Computed values

r2SCAN predicts that Cl4 Cs1 Mn1 Rb1 (space group I4mm, tetragonal) (ferromagnetic) has a hole mass (harmonic mean over directions) of 0.687 m_e and a largest spin moment on one atom of 4.555 μB.

PBEsol predicts that Al1 In1 O3 (space group Pm-3m, cubic) has a density of 6.332 g/cm³, a mean distance to the nearest neighbour of 1.992 Å, a lattice constant a of 3.678 Å and a mean distance from the In site to its 12 nearest neighbours of 2.601 Å.

PBEsol predicts that Na1 Nb1 Rb1 Se2 (space group P3m1, trigonal) (remark: doubtful: it includes the strain energy of another functional's geometry) has a formation energy of -0.60 eV per atom.

PBEsol predicts that Cr3 Li1 O8 (space group Pnnm, orthorhombic) (treated as non-magnetic) has an energy relative to the ferromagnetic start of 241.1 meV per Cr atom.

HSE06@PBE gives potassium hexafluorohafnate (space group C2/c, monoclinic) ((001) biaxial strain, ε<sub>∥</sub> = +2%, ε<sub>⊥</sub> = 0) a theoretical band gap of 9.12 eV.

rev-vdW-DF2 gives Ga2 Ge1 Te4 (space group R-3m, rhombohedral) (+2.4% equibiaxial strain in (0001)) (remark: doubtful) an energy relative to the unstrained cell of 6.415 meV/atom.

PET-OMat-S (machine-learned potential) gives S1 Se1 Zn2 (space group P3m1, trigonal) a volume of 21.9 Å³ per atom.

RPBE predicts that Cd1 Pb1 Se1 Te1 (space group R3m, rhombohedral) has a lowest optical phonon at the zone centre (negative if imaginary) of 41.71 cm⁻¹.

r2SCAN predicts that Hf1 O2 Sr1 (space group R3m, rhombohedral) has a density of 6.671 g/cm³ and a lattice constant a of 3.612 Å.

revTPSS predicts that S7 Se1 V1 W3 (space group P3m1, trigonal) has a density of states within about 0.4 eV of the Fermi level of 0.144 states/eV per atom, a spin polarisation near the Fermi level of -28.66 % and a largest spin moment on one atom of 0.794 μB.

PET-OMat-S (machine-learned potential) predicts that Fe4CoNi3 (space group P4mm) has a volume of 11.3 Å³ per atom.

HSE06@PBE predicts that Ga3 N1 P2 (space group Cc, monoclinic) (uniaxially strained by -2.4% along [010], zero transverse strain) has a theoretical band gap of 1.90 eV.

HSE06@PBE predicts that Ge1 N8 Si4 Zr1 (space group Pm, monoclinic) (uniaxially strained by +3% along [001], zero transverse strain) has a theoretical smallest direct gap of 3.712 eV.

PBE predicts that Ba2ZrTiO6 (space group P4/mmm) (+1% biaxial strain in the (100) plane) has a lattice constant c of 4.201 Å, a density of 5.903 g/cm³, a mean distance to the nearest neighbour of 2.211 Å, a shortest distance from Ti to its first shell of neighbours of 2.002 Å, a longest distance from Ti to its first shell of neighbours of 2.101 Å and a strain normal to the (100) plane of -0.595 %.

Experimentally, ZnTe (F-43m) has a formation enthalpy of -30 kcal/mol (298 K). PBEsol predicts that rock-salt zinc telluride (space group Fm-3m, cubic) has a formation energy of -0.16 eV per atom.

PBE gives Br3 K1 Sr1 (space group P4/mbm, tetragonal) a mean electron effective mass of 0.39 electron masses.

PBE gives defect chalcopyrite CdAl<sub>2</sub>Te<sub>4</sub> (space group I-4, tetragonal) (-2% [100] uniaxial strain) a volume of 33.4 Å³ per atom.

PBE predicts that Sb4 Sc1 Y1 (space group Amm2, orthorhombic) (-1.2% equibiaxial strain in (100)) has a theoretical band gap of 0.00 eV.

AM05 predicts that CsCl-type lithium auride (applied [001]–[110] shear of +1.5%) has a theoretical band gap of 0.00 eV.

PBE gives a sheet of Mo2 S4 Se1 Te1 W1 (biaxially strained in plane by -3%) a theoretical smallest direct gap of 1.683 eV.

PET-OMat-S+D3(BJ) (machine-learned potential) gives MgCdCu4Si2Se8 (space group Pm) a volume of 21.8 Å³ per atom.

Experimentally, K3Sb (cubic, Fm-3m) has a band gap of 1.4 eV (p-type photocathode). GW (G0W0@PBEsol) gives cubic K3Sb (space group Fm-3m) (on the lattice of K3Bi) a theoretical band gap of 1.26 eV.

MACE-MPA-0 (machine-learned potential) gives Au1 Zn3 (space group Pm-3m, cubic) a longitudinal speed of sound in a polycrystal of 3.340 km/s, a transverse speed of sound in a polycrystal of 1.358 km/s and an elastic Debye temperature of 184.1 K.

PBE gives Ta2O5 (space group Cmmm) a lowest optical phonon at the zone centre (negative if imaginary) of -36.67 cm⁻¹.